With r2SCAN meta-GGA, we obtain for monoclinic LaSc<sub>2</sub>F<sub>3</sub>At<sub>6</sub> (space group Cm) (remark: doubtful: it includes the strain energy of another functional's geometry) a ΔH<sub>f</sub> of -2.4 eV per atom.

With RPA@PBEsol, we obtain for tetragonal NiFe<sub>2</sub>ZnN (space group P4/mmm) (remark: doubtful: it includes the strain energy of another functional's geometry) a ΔH<sub>f</sub> of -0.1 eV per atom.

Calculations on In3AlSbAs3 (space group Amm2) with HSE06 hybrid DFT yield a ΔH<sub>f</sub> of -0.4 eV per atom.

Calculations on tetragonal Cu<sub>3</sub>InSb<sub>2</sub> (space group I4/mmm) with DFT (PBEsol) yield a ΔH<sub>f</sub> of 0.2 eV per atom.

With DFT (PBEsol), we obtain for Ag3AsS2Te2 (space group C2) a ΔH<sub>f</sub> of 0.0 eV per atom.

Calculations on hexagonal Ti<sub>2</sub>RhPtGe<sub>2</sub> (space group P-6m2) with RPA@r²SCAN (remark: doubtful: it includes the strain energy of another functional's geometry) yield a ΔH<sub>f</sub> of -0.7 eV per atom.

Calculations on Ni4CdSb (space group C2/m) with MACE-MPA-0 (machine-learned potential) yield a ΔH<sub>f</sub> of 0.0 eV per atom.

Calculations on rhombohedral KAg<sub>2</sub>BiCl<sub>6</sub> (space group R-3) with MS2 (remark: doubtful: it includes the strain energy of another functional's geometry) yield a ΔH<sub>f</sub> of -1.0 eV per atom.

With vdW-DF2, we obtain for triclinic K<sub>3</sub>RbSnGeAs<sub>4</sub> (space group P1) a ΔH<sub>f</sub> of -0.4 eV per atom.

With BLYP, we obtain for monoclinic KBr<sub>2</sub> (space group C2/m) (remark: doubtful) a ΔH<sub>f</sub> of -1.3 eV per atom.

With PET-OMat-S (machine-learned potential), we obtain for rhombohedral Li<sub>2</sub>CdPbBr<sub>6</sub> (space group R3) a ΔH<sub>f</sub> of -1.3 eV per atom.

With HSE06 hybrid DFT, we obtain for hexagonal CuAg (space group P-6m2) a ΔH<sub>f</sub> of 0.1 eV per atom.